DFT results

According to r2SCAN meta-GGA, an additional Br atom in a-Ru50Ta50 (in one cell, at the most stable site, with nearby atoms Ru 2.43, Ru 2.49, Ta 2.50, Ru 2.63, Ta 2.65, Ta 2.72, Ta 3.20 Å away) (remark: a most stable site has a host atom moved to another place, and a lower one may have been missed; a learned potential made the glass) has a Bader charge of Br of -0.67 e, a rough partial volume of Br of 20.5 Å³ and a largest displacement of a host atom (one of Ru) of 3.35 Å.
According to r2SCAN meta-GGA, a Br interstitial in tantalum heminitride (Ta2N) (space group P-31m, No. 162) (lowest-energy configuration, first shell of Br: 6 Ta + 3 N, host Ta/N no longer on lattice sites) has a Bader charge of Br of -0.93 e and a Bader volume of Br of 17.1 Å³.